Computed values

AlB4 in P6/mmm; DFT-r2SCAN; magnetic moment: 0.0 μB per atom
ErLuTe2 in R-3m; DFT-r2SCAN; second-largest principal plasma energy ħω_p as a fraction of the largest: 0.99; planar-surface αs: 41 %; daylight transmittance at a film thickness of 10 nm: 68 %; plasmonic figure of merit −ε′/ε″ at 532 nm: 0.31; optical reflectivity at a wavelength of 532 nm: 34 %; reflectance difference between polarizations at 532 nm: 1 points